Simulation summary

Crystal; Symmetry; Method; Result
tetragonal MgHgSi2As4; I-4, no. 82; r²SCAN, quasi-harmonic to first order; c-axis CTE at 300 K (r2SCAN) 0.1 ×10⁻⁶ K⁻¹
tetragonal Ag2BeSnS4; I-42m, no. 121; r²SCAN+rVV10; "lowest zone-center optical phonon frequency 49 1/cm; highest Γ-point phonon frequency including LO–TO splitting 569 1/cm; largest principal static dielectric constant 9.83"
tetragonal TiZn2Ge; P4/mmm, no. 123; r²SCAN; B0 118 GPa
Ba3Cr2O8; R-3m; r²SCAN; B0 79 GPa